Calculated properties

Formula, Space group, Functional, Result
VMnB₄, "P6/mmm, no. 191", r²SCAN+SOC, orbital moment per Mn atom (M ∥ c) 0.007 μB; Mn orbital magnetic moment (spin quantization axis along a) -0.002 μB
Ru₂CrSb, "Fm3̄m, no. 225", r²SCAN+SOC, Cr orbital magnetic moment (spin quantization axis along [1 1 1̄]) 0.022 μB; Ru orbital magnetic moment (spin quantization axis along [1 1̄ 0]) -0.001 μB; Cr orbital magnetic moment (spin quantization axis along [1 1̄ 0]) 0.024 μB
CaYCo₄P₄, "P4/mmm, no. 123", r²SCAN+SOC, orbital moment per Y atom (M ∥ c) 0.004 μB; orbital moment per Co atom (M ∥ c) 0.029 μB; Y orbital magnetic moment (spin quantization axis along a) 0.007 μB; Co orbital magnetic moment (spin quantization axis along a) 0.016 μB
Ni₅Ru, "Pmmn, no. 59", r²SCAN+SOC, orbital moment per Ru atom (M ∥ c) 0.053 μB; Ru orbital magnetic moment (spin quantization axis along a) 0.055 μB
CrNi2Pt, I-4m2, r²SCAN+SOC, orbital moment per Cr atom (M ∥ c) 0.021 μB; orbital moment per Pt atom (M ∥ c) 0.019 μB; Pt orbital magnetic moment (spin quantization axis along a) 0.009 μB
MnCoNi₂, "P4/mmm, no. 123", r²SCAN+SOC, orbital moment per Mn atom (M ∥ c) 0.013 μB; Mn orbital magnetic moment (spin quantization axis along a) 0.013 μB
TaMnGa, "Imma, no. 74", r²SCAN+SOC, Mn orbital magnetic moment (spin quantization axis along b) -0.010 μB; orbital moment per Mn atom (M ∥ c) -0.007 μB
Cr₂Mn, "Cmcm, no. 63", r²SCAN+SOC, Mn orbital magnetic moment (spin quantization axis along b) 0.007 μB; orbital moment per Mn atom (M ∥ c) 0.006 μB
GdVO4, P4/nbm, r²SCAN+SOC, orbital moment per Gd atom (M ∥ c) 0.013 μB; Gd orbital magnetic moment (spin quantization axis along b) 0.014 μB
FeNi₅Al₂, "Pbam, no. 55", r²SCAN+SOC, Fe orbital magnetic moment (spin quantization axis along b) 0.054 μB; orbital moment per Fe atom (M ∥ c) 0.045 μB
Pb₃FeF₉·H₂O, "P1̄, no. 2", r²SCAN+SOC, Fe orbital magnetic moment (spin quantization axis along [1 −0.10 −0.12]) 0.012 μB; Fe orbital magnetic moment (spin quantization axis along [0.52 1 0.59]) 0.012 μB
Hf₅ZrCo₆, "Immm, no. 71", r²SCAN+SOC, Zr orbital magnetic moment (spin quantization axis along b) -0.027 μB; orbital moment per Zr atom (M ∥ c) -0.026 μB